{"compound": "rhombohedral perovskite RbGeI3", "method": "r2SCAN", "calculated least direct gap [eV]": 1.18}